Relaxed structures from a DFT study of interstitial C near the interface of Al2O3 on 4H-SiC(0001)

They can include metastable forms and reference structures, such as a clean host or a free molecule. Learned potentials proposed many of the starting structures, and made any amorphous part.

A periodic cell (Al50C76H4O81Si75), relaxed in r2SCAN:
286
Lattice="11.0974 0 0 -0.4268 11.0892 0 0.2194 0.2714 24.2736" pbc="T T T"
C 8.172 0.779 0.114
C 10.322 3.061 0.219
C 7.31 3.727 0.209
C 4.276 4.417 0.168
C 6.481 6.638 0.214
C 0.431 8.19 0.196
C 5.578 9.611 0.169
C 0.051 0.074 0.285
C 5.168 1.498 0.308
C 3.425 7.492 0.267
C 8.67 8.897 0.255
C 2.58 10.457 0.276
C 2.206 2.315 0.369
C 1.287 5.219 0.373
C 9.456 5.962 0.418
Si 6.479 0.247 0.795
Si 8.601 2.502 0.787
Si 5.603 3.251 0.834
Si 4.737 6.169 0.754
Si 6.884 8.384 0.781
Si 8.993 10.667 0.848
Si 0.452 1.822 0.882
Si 7.727 5.431 0.892
Si 1.698 6.999 0.858
Si 3.917 9.189 0.889
Si 0.865 9.88 0.874
Si 3.485 1.053 0.975
Si 2.631 4.034 0.992
Si 10.7 4.722 1.047
Si 9.909 7.683 0.978
C 6.465 0.282 2.718
C 8.598 2.506 2.722
C 5.599 3.252 2.742
C 4.737 6.209 2.691
C 6.9 8.426 2.703
C 9.018 10.655 2.748
C 3.468 1.041 2.82
C 0.487 1.789 2.778
C 2.614 4.003 2.836
C 7.731 5.454 2.777
C 1.748 6.952 2.765
C 9.876 7.693 2.832
C 3.885 9.189 2.764
C 0.907 9.911 2.767
C 10.715 4.725 2.877
Si 5.18 7.933 3.347
Si 1.751 0.542 3.416
Si 9.866 1.288 3.393
Si 6.89 2.013 3.359
Si 3.91 2.77 3.429
Si 8.994 4.221 3.427
Si 6.018 4.979 3.377
Si 3.05 5.737 3.392
Si 0.055 6.464 3.449
Si 8.151 7.189 3.391
Si 2.182 8.68 3.398
Si 10.293 9.429 3.409
Si 7.313 10.149 3.371
Si 4.34 10.895 3.406
Si 0.907 3.497 3.459
C 1.756 0.542 5.31
C 9.87 1.291 5.297
C 6.885 2.019 5.269
C 3.904 2.758 5.314
C 0.911 3.502 5.338
C 9.01 4.236 5.315
C 6.028 4.981 5.276
C 3.06 5.715 5.273
C 0.055 6.466 5.323
C 8.145 7.198 5.279
C 5.171 7.939 5.26
C 2.185 8.677 5.289
C 10.292 9.431 5.297
C 7.31 10.153 5.275
C 4.326 10.895 5.296
Si 6.46 0.297 5.91
Si 3.468 1.03 5.933
Si 0.479 1.774 5.945
Si 8.582 2.515 5.926
Si 5.616 3.257 5.913
Si 2.627 3.996 5.931
Si 10.72 4.742 5.947
Si 7.733 5.476 5.92
Si 4.759 6.213 5.905
Si 1.789 6.935 5.893
Si 9.845 7.703 5.902
Si 6.872 8.433 5.908
Si 3.891 9.17 5.917
Si 0.902 9.904 5.93
Si 9.011 10.656 5.925
C 1.817 6.905 7.744
C 6.451 0.3 7.797
C 3.462 1.025 7.821
C 0.484 1.775 7.832
C 8.581 2.525 7.816
C 5.622 3.263 7.801
C 2.632 3.989 7.819
C 10.725 4.755 7.837
C 7.752 5.488 7.806
C 4.771 6.212 7.791
C 9.826 7.714 7.774
C 6.862 8.441 7.796
C 3.88 9.176 7.817
C 0.892 9.874 7.827
C 9.007 10.665 7.821
Si 0.48 8.072 8.304
Si 8.142 0.802 8.446
Si 5.178 1.537 8.425
Si 10.289 3.023 8.441
Si 4.344 4.492 8.431
Si 1.354 5.222 8.443
Si 6.473 6.709 8.438
Si 3.498 7.439 8.427
Si 8.556 8.946 8.446
Si 5.585 9.67 8.447
Si 2.201 2.269 8.452
Si 7.322 3.783 8.452
Si 9.446 6.018 8.469
Si 2.583 10.391 8.484
Si 10.726 11.128 8.464
C 0.813 7.952 10.062
C 8.112 0.828 10.346
C 5.189 1.57 10.297
C 10.268 3.076 10.32
C 4.358 4.49 10.33
C 6.511 6.714 10.318
C 3.625 7.429 10.327
C 8.444 9.014 10.33
C 5.545 9.693 10.347
C 11.128 0.115 10.352
C 2.209 2.291 10.37
C 7.335 3.825 10.369
C 1.379 5.223 10.363
C 9.469 6.104 10.363
C 2.591 10.442 10.402
Si 0.456 1.86 10.914
Si 8.561 2.545 10.909
Si 5.644 3.276 10.925
Si 2.661 4.005 10.948
Si 4.857 6.199 10.945
Si 1.998 6.886 10.927
Si 3.868 9.174 10.947
Si 8.973 10.706 10.925
Si 6.401 0.31 10.982
Si 3.518 1.088 10.98
Si 10.71 4.821 10.965
Si 7.794 5.562 11.038
Si 6.779 8.451 10.99
C 0.141 8.611 11.043
Si 9.606 7.845 11.131
Si 0.935 10.227 11.296
H 0.457 1.851 12.385
H 4.809 6.159 12.435
O 10.58 4.732 12.548
O 6.178 0.301 12.61
O 8.435 2.464 12.573
O 5.629 3.204 12.599
O 2.802 4.021 12.632
O 1.937 6.934 12.589
O 6.734 8.282 12.593
O 3.728 9.218 12.61
O 9.057 10.756 12.573
O 3.697 1.187 12.653
O 7.921 5.712 12.678
O 9.475 7.928 12.79
O 1.073 10.579 12.85
Al 4.266 10.794 13.502
Al 4.037 2.884 13.558
Al 7.885 7.425 13.616
Al 9.353 4.151 13.675
Al 2.184 8.442 13.731
Al 9.51 1.111 13.785
Al 6.891 2.398 13.785
Al 9.864 9.493 13.845
Al 2.582 5.373 13.958
O 10.313 2.663 14.148
O 7.918 1.071 14.619
O 7.732 3.794 14.599
O 0.444 8.839 14.611
O 2.803 10.044 14.639
Al 1.013 10.987 14.632
O 10.258 11.126 14.606
O 5.159 1.965 14.656
O 3.944 4.369 14.743
O 2.915 7.035 14.744
O 8.388 9.005 14.693
O 1.975 1.621 14.843
O 1.264 4.54 14.956
Al 0.705 2.784 15.06
O 9.739 5.261 15.066
O 5.183 10.466 15.161
O 7.544 6.802 15.291
Al 7.922 5.127 15.759
Al 6.712 11.171 15.801
Al 0.129 5.496 15.962
Al 3.86 9.601 16.102
Al 4.754 1.357 16.253
Al 8.059 8.387 16.305
Al 4.437 4.374 16.434
O 0.943 6.93 16.524
Al 2.835 7.149 16.506
Al 0.364 8.657 16.521
O 0.609 10.604 16.541
O 10.964 2.398 16.645
O 6.224 4.372 16.773
O 4.547 7.982 16.845
O 6.4 1.372 16.915
O 2.325 8.853 16.855
O 7.333 10.023 16.973
O 3.492 11.104 17.049
O 4.036 2.755 17.131
O 9.691 8.481 17.102
O 8.867 5.046 17.335
O 3.232 5.519 17.271
Al 0.227 0.869 17.434
O 0.34 4.731 17.623
Al 6.849 2.934 17.703
Al 10.04 3.567 17.759
O 7.279 7.437 17.765
Al 1.912 10.423 17.824
O 8.53 2.602 18.058
O 1.811 1.072 18.316
Al 5.61 7.767 18.251
Al 1.874 5.136 18.428
Al 8.628 6.445 18.38
O 9.672 11.238 18.511
Al 3.247 2.075 18.557
O 0.571 9.058 18.604
Al 7.093 10.321 18.733
Al 9.896 9.067 18.948
O 5.528 9.467 18.929
O 2.36 3.525 19.193
O 10.583 2.684 19.28
O 2.67 10 19.343
Al 9.165 1.467 19.383
O 6.16 3.448 19.362
O 9.812 7.231 19.405
O 4.58 1.181 19.481
O 5.346 6.44 19.535
O 7.358 0.826 19.574
O 8.196 9.309 19.613
O 1.691 6.422 19.674
Al 4.279 10.466 19.673
O 8.125 5.492 19.786
Al 1.771 8.419 19.82
Al 6.463 5.098 19.959
Al 0.991 2.828 20.114
Al 5.92 2.032 20.453
O 3.378 8.125 20.589
Al 9.437 6.28 20.923
O 10.214 9.685 20.95
O 1.521 1.351 21.017
Al 4.414 6.89 21.081
O 9.622 1.138 21.188
O 0.696 4.173 21.196
Al 1.508 5.808 21.427
Al 8.523 9.183 21.406
O 4.506 10.324 21.436
Al 11.162 0.247 21.478
O 1.368 9.082 21.514
O 4.428 2.547 21.606
O 3.418 5.46 21.602
O 11.025 6.84 21.723
O 8.287 7.393 21.708
O 7.208 2.335 21.794
O 6.444 5.137 21.793
O 5.732 7.877 21.85
O 9.257 4.685 22.018
Al 3.023 9.325 22.035
O 7.269 10.354 21.96
Al 2.982 1.433 22.113
Al 8.266 0.937 22.37
Al 7.663 3.948 22.519
Al -0.007 8.519 22.517
Al 5.754 9.597 22.478
Al 3.939 4.052 22.612
Al 6.888 6.781 22.563
Al 10.85 4.192 22.734
O 2.749 10.953 23.026
O 0.393 0.366 23.134
O 3.517 8.021 23.108
O 9.367 9.148 23.114
O 2.596 2.809 23.166
O 1.226 5.257 23.219
H 5.361 1.761 23.488
H 9.731 6.279 23.605

A periodic cell (Al50C76H4O81Si75, charge +1, net moment 1 μB), relaxed in r2SCAN:
286
Lattice="11.0974 0 0 -0.4268 11.0892 0 0.2194 0.2714 24.2736" pbc="T T T"
C 8.168 0.786 0.115
C 10.313 3.067 0.209
C 7.305 3.735 0.208
C 4.273 4.425 0.165
C 6.475 6.644 0.217
C 0.428 8.195 0.194
C 5.577 9.617 0.17
C 0.047 0.079 0.282
C 5.168 1.506 0.298
C 3.42 7.497 0.262
C 8.666 8.903 0.252
C 2.578 10.463 0.273
C 2.202 2.323 0.36
C 1.28 5.221 0.362
C 9.449 5.967 0.414
Si 6.476 0.254 0.791
Si 8.596 2.509 0.782
Si 5.6 3.259 0.829
Si 4.731 6.176 0.751
Si 1.693 7.002 0.846
Si 6.881 8.389 0.778
Si 8.989 10.673 0.843
Si 0.446 1.831 0.865
Si 7.721 5.437 0.891
Si 3.915 9.194 0.883
Si 0.863 9.886 0.867
Si 3.486 1.062 0.961
Si 2.628 4.042 0.984
Si 10.693 4.728 1.036
Si 9.904 7.687 0.971
C 6.462 0.288 2.715
C 8.592 2.513 2.719
C 5.597 3.261 2.738
C 4.73 6.216 2.693
C 6.897 8.431 2.701
C 9.013 10.661 2.741
C 3.472 1.053 2.803
C 0.479 1.801 2.759
C 2.61 4.015 2.831
C 7.725 5.461 2.778
C 1.743 6.957 2.755
C 9.872 7.697 2.826
C 3.885 9.194 2.758
C 0.907 9.92 2.758
C 10.707 4.732 2.868
Si 5.179 7.939 3.343
Si 1.752 0.565 3.377
Si 9.861 1.294 3.38
Si 6.885 2.02 3.353
Si 3.908 2.783 3.415
Si 0.902 3.507 3.442
Si 8.988 4.226 3.421
Si 6.011 4.988 3.374
Si 3.043 5.749 3.39
Si 0.051 6.468 3.435
Si 8.149 7.195 3.386
Si 2.182 8.682 3.38
Si 10.288 9.435 3.389
Si 7.309 10.154 3.364
Si 4.337 10.901 3.393
C 1.763 0.583 5.254
C 9.866 1.293 5.289
C 6.878 2.023 5.267
C 3.902 2.778 5.3
C 0.906 3.513 5.323
C 9.002 4.238 5.313
C 6.015 4.992 5.279
C 3.046 5.733 5.283
C 0.051 6.466 5.314
C 8.145 7.202 5.279
C 5.174 7.942 5.262
C 2.185 8.684 5.273
C 10.293 9.437 5.276
C 7.307 10.155 5.271
C 4.322 10.899 5.287
Si 0.915 9.956 5.839
Si 6.457 0.298 5.901
Si 3.471 1.052 5.897
Si 0.477 1.787 5.915
Si 8.575 2.514 5.918
Si 5.611 3.267 5.906
Si 2.619 4.008 5.92
Si 10.714 4.74 5.934
Si 7.722 5.479 5.912
Si 4.746 6.225 5.913
Si 1.768 6.95 5.893
Si 9.849 7.703 5.879
Si 6.876 8.437 5.909
Si 3.894 9.17 5.903
Si 9.009 10.654 5.909
C 0.93 9.986 7.689
C 6.448 0.29 7.792
C 3.475 1.056 7.785
C 0.482 1.788 7.806
C 8.572 2.511 7.814
C 5.615 3.27 7.799
C 2.618 4.007 7.811
C 10.714 4.739 7.83
C 7.734 5.488 7.801
C 4.738 6.224 7.813
C 1.759 6.942 7.784
C 9.86 7.705 7.763
C 6.878 8.434 7.809
C 3.886 9.165 7.811
C 9.011 10.647 7.812
Si 0.496 8.26 8.167
Si 8.143 0.779 8.437
Si 5.185 1.542 8.411
Si 2.198 2.276 8.428
Si 10.281 3.002 8.43
Si 7.313 3.772 8.448
Si 4.329 4.491 8.434
Si 1.329 5.22 8.448
Si 9.436 5.992 8.435
Si 6.451 6.708 8.443
Si 5.594 9.657 8.448
Si 2.621 10.427 8.404
Si 10.728 11.147 8.404
Si 3.444 7.443 8.454
Si 8.591 8.915 8.454
C 0.566 8.522 9.925
C 8.124 0.754 10.337
C 5.192 1.545 10.288
C 2.209 2.25 10.342
C 10.261 2.977 10.318
C 4.33 4.469 10.338
C 9.416 5.954 10.319
C 6.449 6.697 10.327
C 2.646 10.445 10.327
C 10.721 11.151 10.317
C 7.316 3.771 10.373
C 1.33 5.118 10.369
C 3.42 7.414 10.381
C 8.578 8.896 10.366
C 5.566 9.643 10.354
Si 0.478 1.787 10.903
Si 8.551 2.477 10.906
Si 5.623 3.248 10.932
C 0.346 7.669 10.908
Si 0.964 10.047 10.947
Si 9 10.634 10.93
Si 6.406 0.279 10.978
Si 3.519 1.069 10.952
Si 2.649 3.937 10.966
Si 10.666 4.694 10.952
Si 7.724 5.508 11.041
Si 4.77 6.196 10.952
Si 6.825 8.415 11.008
Si 3.864 9.15 10.969
Si 1.875 6.683 11.147
Si 9.636 7.589 11.188
H 0.521 1.732 12.377
H 4.763 6.167 12.441
O 10.536 4.696 12.534
O 0.924 9.539 12.508
O 6.188 0.333 12.609
O 3.637 1.125 12.629
O 8.446 2.408 12.568
O 5.613 3.17 12.604
O 2.79 3.952 12.646
O 6.793 8.301 12.61
O 3.754 9.248 12.617
O 9.065 10.707 12.564
O 7.895 5.737 12.659
O 1.995 6.677 12.773
O 9.553 7.853 12.806
Al 4.264 10.815 13.486
Al 4.011 2.87 13.577
Al 7.934 7.443 13.638
Al 9.377 4.09 13.709
Al 2.022 8.477 13.744
Al 9.567 1.05 13.753
Al 6.91 2.343 13.761
Al 10.044 9.417 13.808
Al 2.609 5.409 14.015
O 10.356 2.614 14.129
O 10.504 11.111 14.386
O 7.969 1.019 14.617
O 5.138 1.911 14.636
O 7.749 3.763 14.588
O 2.684 10.136 14.599
O 8.528 8.998 14.694
O 3.968 4.383 14.752
O 2.917 7.13 14.812
O 0.418 8.726 14.777
O 2.056 1.71 14.875
Al 1.103 11.095 14.911
O 1.282 4.563 14.995
Al 0.721 2.822 15.077
O 9.768 5.217 15.08
O 5.157 10.42 15.127
O 7.582 6.805 15.291
Al 7.927 5.116 15.76
Al 6.691 11.151 15.783
Al 0.14 5.502 16.009
Al 3.825 9.607 16.08
Al 4.748 1.389 16.266
Al 8.095 8.396 16.3
Al 4.461 4.408 16.448
O 10.955 2.398 16.629
Al 2.846 7.182 16.558
Al 0.361 8.617 16.633
O 0.573 10.704 16.625
O 0.978 6.896 16.665
O 6.257 4.376 16.76
O 6.409 1.377 16.891
O 4.523 8.021 16.887
O 2.298 8.906 16.859
O 7.333 10.019 16.955
O 3.47 11.126 17.011
O 4.067 2.788 17.15
O 9.687 8.464 17.158
O 8.888 5.065 17.336
O 3.264 5.536 17.29
Al 0.228 0.975 17.602
Al 6.854 2.934 17.711
O 0.349 4.703 17.657
Al 10.038 3.575 17.759
O 7.276 7.444 17.755
Al 1.917 10.466 17.857
O 8.536 2.624 18.099
Al 5.617 7.785 18.265
O 1.858 1.123 18.371
Al 1.882 5.173 18.434
Al 8.636 6.473 18.382
Al 3.291 2.133 18.597
O 0.569 9.071 18.614
O 9.655 11.213 18.556
Al 7.1 10.322 18.725
O 5.533 9.486 18.934
Al 9.889 9.088 18.993
O 10.658 2.583 19.209
O 2.39 3.569 19.22
Al 9.149 1.457 19.409
O 6.155 3.458 19.359
O 9.817 7.243 19.429
O 2.673 10.024 19.359
O 4.604 1.188 19.475
O 5.346 6.454 19.541
O 7.361 0.829 19.567
O 8.175 9.3 19.626
O 1.692 6.45 19.685
Al 4.289 10.472 19.691
O 8.125 5.503 19.78
Al 1.775 8.428 19.831
Al 6.463 5.113 19.958
Al 1.019 2.837 20.114
Al 5.924 2.044 20.459
O 3.39 8.151 20.585
Al 9.43 6.286 20.931
O 10.203 9.702 20.942
O 1.522 1.363 21.032
Al 4.41 6.904 21.085
O 9.621 1.171 21.2
O 0.662 4.185 21.17
Al 1.497 5.816 21.428
Al 8.514 9.185 21.416
O 4.507 10.343 21.45
Al 11.157 0.263 21.48
O 1.364 9.085 21.515
O 4.426 2.557 21.597
O 3.41 5.474 21.602
O 11.019 6.845 21.736
O 8.281 7.396 21.719
O 7.206 2.342 21.794
O 6.436 5.143 21.792
O 5.73 7.889 21.855
O 9.245 4.689 22.014
Al 3.02 9.337 22.037
O 7.271 10.368 21.965
Al 2.987 1.441 22.117
Al 8.263 0.949 22.38
Al 7.655 3.958 22.519
Al -0.008 8.522 22.522
Al 5.757 9.607 22.481
Al 3.939 4.065 22.606
Al 6.88 6.786 22.567
Al 10.837 4.193 22.724
O 2.741 10.96 23.025
O 0.383 0.357 23.133
O 3.511 8.024 23.103
O 9.367 9.153 23.112
O 2.598 2.821 23.159
O 1.22 5.246 23.209
H 5.371 1.772 23.478
H 9.719 6.285 23.6

A periodic cell (Al50C76H4O81Si75, charge +1, net moment 1 μB), relaxed in r2SCAN:
286
Lattice="11.0974 0 0 -0.4268 11.0892 0 0.2194 0.2714 24.2736" pbc="T T T"
C 8.164 0.776 0.117
C 10.314 3.058 0.21
C 7.302 3.725 0.203
C 4.269 4.418 0.163
C 6.471 6.637 0.215
C 0.425 8.188 0.199
C 5.572 9.608 0.174
C 0.044 0.068 0.288
C 5.16 1.492 0.3
C 3.416 7.492 0.263
C 8.663 8.894 0.254
C 2.573 10.455 0.279
C 2.201 2.316 0.367
C 1.28 5.216 0.368
C 9.447 5.959 0.415
Si 4.724 6.17 0.747
Si 6.471 0.244 0.794
Si 8.594 2.499 0.778
Si 5.594 3.246 0.821
Si 6.876 8.381 0.779
Si 8.985 10.662 0.848
Si 0.445 1.818 0.871
Si 7.717 5.429 0.886
Si 1.69 6.997 0.853
Si 3.909 9.186 0.89
Si 0.859 9.876 0.877
Si 3.477 1.05 0.972
Si 2.626 4.035 0.988
Si 10.693 4.719 1.037
Si 9.901 7.679 0.974
C 6.456 0.277 2.718
C 8.588 2.499 2.714
C 5.587 3.243 2.728
C 4.716 6.21 2.687
C 6.891 8.422 2.702
C 9.009 10.648 2.75
C 3.458 1.037 2.817
C 0.477 1.781 2.768
C 2.606 4.006 2.834
C 7.715 5.451 2.774
C 1.736 6.95 2.763
C 9.867 7.688 2.83
C 3.876 9.184 2.768
C 0.901 9.905 2.772
C 10.705 4.721 2.87
Si 6.88 2.009 3.349
Si 5.99 4.973 3.35
Si 5.172 7.929 3.344
Si 1.742 0.537 3.408
Si 9.856 1.282 3.385
Si 3.899 2.768 3.416
Si 0.9 3.488 3.439
Si 8.982 4.212 3.408
Si 3.029 5.742 3.398
Si 0.047 6.46 3.441
Si 8.144 7.188 3.383
Si 2.173 8.672 3.401
Si 10.285 9.423 3.405
Si 7.303 10.144 3.367
Si 4.332 10.891 3.401
C 5.976 4.972 5.238
C 1.748 0.536 5.302
C 9.859 1.282 5.295
C 6.873 2.015 5.266
C 3.887 2.756 5.302
C 0.905 3.484 5.316
C 8.992 4.227 5.296
C 3.022 5.726 5.297
C 0.044 6.455 5.321
C 8.141 7.194 5.276
C 5.167 7.932 5.263
C 2.178 8.67 5.301
C 10.287 9.424 5.299
C 7.301 10.146 5.276
C 4.318 10.89 5.293
Si 7.674 5.459 5.839
Si 6.452 0.29 5.904
Si 3.459 1.03 5.913
Si 0.471 1.763 5.931
Si 8.572 2.507 5.916
Si 5.595 3.25 5.894
Si 2.611 3.993 5.92
Si 10.719 4.715 5.899
Si 4.728 6.214 5.9
Si 1.749 6.95 5.936
Si 9.852 7.698 5.897
Si 6.87 8.427 5.908
Si 3.891 9.164 5.912
Si 0.899 9.9 5.926
Si 9.002 10.645 5.92
C 7.644 5.456 7.692
C 6.45 0.292 7.796
C 3.461 1.032 7.799
C 0.477 1.767 7.824
C 8.575 2.515 7.82
C 5.596 3.253 7.788
C 2.61 3.989 7.811
C 10.727 4.716 7.79
C 4.723 6.216 7.796
C 1.746 6.944 7.834
C 9.849 7.679 7.791
C 6.873 8.429 7.813
C 3.89 9.168 7.812
C 0.9 9.89 7.817
C 9.005 10.64 7.82
Si 9.358 5.915 8.188
Si 8.144 0.785 8.443
Si 5.172 1.529 8.414
Si 2.195 2.264 8.44
Si 10.29 3.003 8.438
Si 7.291 3.763 8.421
Si 4.323 4.486 8.422
Si 1.337 5.214 8.448
Si 6.425 6.705 8.421
Si 3.454 7.45 8.446
Si 2.611 10.404 8.443
Si 10.723 11.123 8.441
Si 0.459 8.166 8.453
Si 8.582 8.908 8.461
Si 5.598 9.662 8.454
C 9.044 5.885 9.955
C 8.137 0.809 10.346
C 5.185 1.548 10.29
C 10.309 3.016 10.338
C 4.36 4.484 10.323
C 6.377 6.742 10.324
C 3.444 7.466 10.348
C 2.637 10.433 10.347
C 10.739 11.118 10.334
C 2.219 2.273 10.359
C 7.305 3.792 10.364
C 1.44 5.194 10.363
C 0.514 8.197 10.362
C 8.595 8.931 10.371
C 5.602 9.673 10.361
C 9.982 6.145 10.837
Si 0.502 1.75 10.917
Si 8.578 2.536 10.917
Si 5.616 3.248 10.925
Si 2.698 3.979 10.948
Si 4.708 6.231 10.943
Si 9.003 10.688 10.942
Si 6.42 0.31 10.985
Si 3.509 1.062 10.964
Si 7.563 5.541 11.04
Si 1.775 6.936 10.982
Si 6.861 8.439 11.01
Si 3.897 9.179 10.962
Si 0.956 9.921 10.973
Si 10.957 4.606 11.099
Si 9.957 7.935 11.179
H 0.521 1.721 12.394
H 4.697 6.192 12.435
O 6.203 0.369 12.615
O 3.652 1.151 12.638
O 8.469 2.49 12.579
O 5.613 3.199 12.596
O 2.799 4.016 12.632
O 8.018 5.803 12.589
O 1.814 6.884 12.642
O 6.88 8.32 12.61
O 3.794 9.266 12.611
O 0.958 9.718 12.609
O 9.076 10.784 12.575
O 10.727 4.519 12.657
O 9.761 8.051 12.794
Al 4.278 10.827 13.49
Al 4.008 2.894 13.584
Al 8.071 7.514 13.61
Al 9.399 4.055 13.731
Al 2.008 8.513 13.7
Al 9.565 1.068 13.792
Al 6.901 2.376 13.767
Al 10.116 9.512 13.848
Al 2.567 5.429 13.959
O 10.336 2.601 14.223
O 10.494 11.169 14.459
O 7.959 1.058 14.619
O 5.154 1.958 14.643
O 7.742 3.809 14.574
O 2.742 10.147 14.609
O 3.95 4.406 14.738
O 2.876 7.103 14.732
O 8.593 9.026 14.689
O 0.471 8.829 14.819
O 2.077 1.703 14.867
Al 1.125 11.07 14.897
O 1.286 4.565 14.992
Al 0.744 2.813 15.098
O 9.776 5.246 15.054
O 5.183 10.46 15.136
O 7.639 6.847 15.248
Al 7.948 5.159 15.741
Al 6.703 11.189 15.796
Al 0.144 5.511 16.002
Al 3.852 9.626 16.078
Al 4.758 1.407 16.264
Al 8.122 8.42 16.286
Al 4.459 4.424 16.429
Al 2.849 7.185 16.497
O 0.982 6.916 16.628
O 0.612 10.72 16.642
O 11.001 2.416 16.667
Al 0.386 8.642 16.657
O 6.257 4.406 16.755
O 4.55 8.012 16.822
O 6.417 1.406 16.898
O 2.333 8.906 16.868
O 7.357 10.042 16.947
O 3.497 11.139 17.023
O 4.071 2.805 17.145
O 9.702 8.482 17.163
O 8.903 5.083 17.319
O 3.264 5.557 17.272
Al 0.257 0.976 17.61
Al 6.867 2.966 17.703
O 0.355 4.733 17.659
O 7.288 7.453 17.728
Al 10.056 3.588 17.772
Al 1.95 10.482 17.861
O 8.548 2.64 18.097
Al 5.622 7.785 18.226
O 1.879 1.137 18.393
Al 1.895 5.189 18.43
Al 8.649 6.488 18.372
Al 3.31 2.151 18.6
O 0.583 9.07 18.614
O 9.68 11.225 18.567
Al 7.107 10.324 18.72
O 5.533 9.486 18.906
Al 9.901 9.098 18.999
O 10.657 2.606 19.232
O 2.401 3.584 19.219
Al 9.159 1.467 19.41
O 6.164 3.467 19.356
O 9.825 7.251 19.429
O 2.681 10.033 19.371
O 4.619 1.194 19.474
O 5.355 6.462 19.52
O 7.374 0.829 19.564
O 8.181 9.303 19.622
O 1.699 6.457 19.688
Al 4.301 10.476 19.689
O 8.134 5.51 19.765
Al 1.786 8.428 19.829
Al 6.473 5.122 19.948
Al 1.033 2.841 20.115
Al 5.933 2.05 20.454
O 3.4 8.154 20.583
Al 9.435 6.287 20.927
O 10.207 9.702 20.945
O 1.522 1.366 21.043
Al 4.418 6.902 21.067
O 9.622 1.17 21.206
O 0.676 4.187 21.176
Al 1.502 5.82 21.43
Al 8.517 9.183 21.415
O 4.514 10.344 21.448
Al 11.158 0.265 21.484
O 1.368 9.077 21.516
O 4.424 2.558 21.596
O 3.417 5.477 21.599
O 11.02 6.842 21.739
O 8.281 7.393 21.713
O 7.207 2.34 21.792
O 6.443 5.145 21.782
O 5.73 7.885 21.852
O 9.249 4.686 22.009
Al 3.024 9.336 22.035
O 7.271 10.363 21.966
Al 2.992 1.437 22.122
Al 8.262 0.943 22.38
Al 7.658 3.956 22.513
Al -0.005 8.521 22.525
Al 5.756 9.602 22.484
Al 3.934 4.064 22.605
Al 6.881 6.784 22.563
Al 10.842 4.191 22.723
O 2.744 10.954 23.031
O 0.383 0.331 23.139
O 3.509 8.029 23.107
O 9.364 9.144 23.114
O 2.6 2.813 23.167
O 1.226 5.245 23.213
H 5.353 1.748 23.48
H 9.721 6.279 23.602
